First-principles data

1. Hf0.5Zr0.5O2:Tm (Pca2₁, 12.5% cation-site substitution, 3.12% of O sites vacant for charge balance), stress-free, one quasi-random Hf14Zr14Tm4O62 cell: DFT (r2SCAN) (remark: not checked against measurements) average high-frequency dielectric constant ε∞ 4.71
2. monoclinic (P21/c) ZrO2 with Al on 6.25% of the cation sites and H on 3.12% of the anion sites, stress-free, one quasi-random Zr30Al2O62H2 cell: DFT (PBEsol) (remark: not checked against measurements) average high-frequency dielectric constant ε∞ 5.23
3. tetragonal (P42/nmc) Hf0.25Zr0.75O2 with Ga on 6.25% of the cation sites and compensating vacancies on 1.56% of the O sites, stress-free, one quasi-random Zr23Hf7Ga2O63 cell: r2SCAN+rVV10 (remark: not checked against measurements) average high-frequency dielectric constant ε∞ 4.95
4. monoclinic HfO2 (P21/c) alloyed with Ba and W at 3.12% and 3.12% of the metal sites, respectively, stress-free, one quasi-random Hf30BaWO64 cell: r2SCAN+rVV10 (remark: not checked against measurements) average high-frequency dielectric constant ε∞ 4.69
5. Pr-doped tetragonal (P42/nmc) Hf0.5Zr0.5O2 with Pr on 18.8% of cation sites and compensating vacancies on 4.69% of O sites, stress-free, one quasi-random Hf13Zr13Pr6O61 cell: r2SCAN+rVV10 (remark: not checked against measurements; the tetragonal cell is distorted, and is tetragonal only on average; the cell is held, and may deform if free; nearer to cubic than to tetragonal) average high-frequency dielectric constant ε∞ 4.78
6. Y+P co-substituted HfO2 with the tetragonal P42/nmc structure (cation-site fractions: 6.25% Y, 6.25% P), stress-free, one quasi-random Hf28Y2P2O64 cell: r2SCAN+rVV10 (remark: not checked against measurements; the tetragonal cell is distorted, and is tetragonal only on average) average high-frequency dielectric constant ε∞ 4.56
7. polar orthorhombic (Pca21) HfO2 with Y on 6.25% of the cation sites and W on 3.12% of the cation sites, stress-free, one quasi-random Hf29Y2WO64 cell: r2SCAN+rVV10 (remark: not checked against measurements) average high-frequency dielectric constant ε∞ 4.77
8. tetragonal (P42/nmc) Hf0.5Zr0.5O2 with Y on 3.12% of the cation sites and P on 3.12% of the cation sites, stress-free, one quasi-random Hf15Zr15YPO64 cell: DFT (r2SCAN) (remark: not checked against measurements; the tetragonal cell is distorted, and is tetragonal only on average) average high-frequency dielectric constant ε∞ 4.80
9. Tb-doped tetragonal (P42/nmc) ZrO2 with Tb on 12.5% of cation sites and compensating vacancies on 3.12% of O sites, stress-free, one quasi-random Zr28Tb4O62 cell: r2SCAN+rVV10 (remark: not checked against measurements) average high-frequency dielectric constant ε∞ 4.97
10. Y+P co-substituted HfO2 with the tetragonal P42/nmc structure (cation-site fractions: 3.12% Y, 3.12% P), stress-free, one quasi-random Hf30YPO64 cell: DFT (LDA) (remark: not checked against measurements; the cell is held, and may deform if free) average high-frequency dielectric constant ε∞ 5.12
11. tetragonal (P42/nmc) Hf0.75Zr0.25O2 with Ca on 3.12% of the cation sites and compensating vacancies on 1.56% of the O sites, stress-free, one quasi-random Hf23Zr8CaO63 cell: r2SCAN+rVV10 (remark: not checked against measurements) average high-frequency dielectric constant ε∞ 4.79
12. aluminum–yttrium co-doped tetragonal HfO2 (P42/nmc), on 3.12% and 3.12% of cation sites respectively, with 1.56% of O sites vacant as compensation, stress-free, one quasi-random Hf30AlYO63 cell: hybrid DFT (HSE06) (remark: not checked against measurements; the tetragonal cell is distorted, and is tetragonal only on average) average high-frequency dielectric constant ε∞ 4.32
13. polar orthorhombic (Pca21) HfO2 with Y on 12.5% of the cation sites and Mo on 6.25% of the cation sites, stress-free, one quasi-random Hf26Y4Mo2O64 cell: DFT (LDA) (remark: not checked against measurements) average high-frequency dielectric constant ε∞ 5.36
14. polar orthorhombic (Pca21) Hf0.5Zr0.5O2 with Sr on 6.25% of the cation sites and W on 6.25% of the cation sites, stress-free, one quasi-random Hf14Zr14Sr2W2O64 cell: r2SCAN+rVV10 (remark: not checked against measurements) average high-frequency dielectric constant ε∞ 4.96
15. Sc+V co-substituted Hf0.5Zr0.5O2 with the tetragonal P42/nmc structure (cation-site fractions: 9.38% Sc, 9.38% V), stress-free, one quasi-random Hf13Zr13Sc3V3O64 cell: DFT (LDA) (remark: not checked against measurements) average high-frequency dielectric constant ε∞ 5.61
16. monoclinic (P21/c) Hf0.5Zr0.5O2 with Gd on 12.5% and Si on 6.25% of cation sites and compensating vacancies on 3.12% of O sites, stress-free, one quasi-random Hf13Zr13Gd4Si2O62 cell: r2SCAN+rVV10 (remark: not checked against measurements) average high-frequency dielectric constant ε∞ 4.49
17. monoclinic P21/c Hf0.75Zr0.25O2 doped with 3.12% Ti on the cation sites, stress-free, one quasi-random Hf23Zr8TiO64 cell: DFT (PBEsol) (remark: not checked against measurements) average high-frequency dielectric constant ε∞ 5.11
18. Ba+W co-substituted ZrO2 with the tetragonal P42/nmc structure (cation-site fractions: 3.12% Ba, 3.12% W), stress-free, one quasi-random Zr30BaWO64 cell: DFT (PBEsol) (remark: not checked against measurements) average high-frequency dielectric constant ε∞ 5.55
19. polar orthorhombic (Pca21) HfO2 with Ca on 6.25% of the cation sites and Nb on 12.5% of the cation sites, stress-free, one quasi-random Hf26Nb4Ca2O64 cell: DFT (r2SCAN) (remark: not checked against measurements) average high-frequency dielectric constant ε∞ 4.87
20. monoclinic (P21/c) ZrO2 with Al on 3.12% of the cation sites and Cl on 1.56% of the anion sites, stress-free, one quasi-random Zr31AlO63Cl cell: DFT (LDA) (remark: not checked against measurements) average high-frequency dielectric constant ε∞ 5.26
21. polar orthorhombic (Pca21) Hf0.5Zr0.5O2 with Sr on 3.12% of the cation sites and Ta on 6.25% of the cation sites, stress-free, one quasi-random Zr15Hf14Ta2SrO64 cell: hybrid DFT (HSE06) (remark: not checked against measurements) average high-frequency dielectric constant ε∞ 4.57
22. tetragonal (P42/nmc) ZrO2 with Sr on 3.12% of the cation sites, compensating vacancies on 1.56% of the O sites and uncompensated vacancies on 1.56% of the O sites, stress-free, one quasi-random Zr31SrO62 cell: hybrid DFT (HSE06) (remark: not checked against measurements) average high-frequency dielectric constant ε∞ 4.83
23. polar orthorhombic (Pca21) Hf0.5Zr0.5O2 with La on 6.25% of the cation sites, Gd on 6.25% of the cation sites and compensating vacancies on 3.12% of the O sites, stress-free, one quasi-random Hf14Zr14La2Gd2O62 cell: DFT (LDA) (remark: not checked against measurements) average high-frequency dielectric constant ε∞ 5.19
24. tetragonal ZrO2:Sn (P42/nmc, Sn at 6.25% of cations), clamped to the polar phase's (001) plane at -2% biaxial strain, in its own lowest orientation, one quasi-random Zr30Sn2O64 cell: DFT (LDA) (remark: not checked against measurements) average high-frequency dielectric constant ε∞ 5.56